Q: What does hybrid DFT (HSE06) give for Mo on Al's site in wurtzite AlN (P63mc) (charge +1, spin 1, about C3v symmetry, nucleus: N with 3 Al at 1.91 Å and 1 Mo at 2.06 Å, 2.06 Å from the atom with the most spin)?
A: The ¹⁴N Fermi contact hyperfine constant is -2.17 MHz, the axial part b of the ¹⁴N hyperfine interaction (A∥ = a_iso + 2b) is -1.18 MHz, the ¹⁴N nuclear quadrupole coupling constant is 0.79 MHz, the electric field gradient asymmetry parameter is 0.00, the Voronoi spin population of the atom is 0.081 electrons and the l = 0 projected spin population in the atom's PAW sphere is -0.001 electrons.